Calculated properties

InGaZnO4 in a low-density amorphous state at 5.24 g/cm³, O atom (bonded to 1 In and 2 Ga; 3.28 Å from the defect) at interstitial H (charge -1; as a hydroxyl; nearest metals Ga at 2.5 Å, In at 2.6 Å, In at 2.9 Å, Ga at 2.9 Å and In at 3.0 Å)
functional: LAK on r2SCAN geometries
remark: such values missed their lab check; a learned potential made the glass; metals trap two of the electrons, and in HSE06 such forms are almost never as stable as charge +1; includes a lasting rearrangement of the glass
quadrupole coupling C_Q of ¹⁷O: 4.62 MHz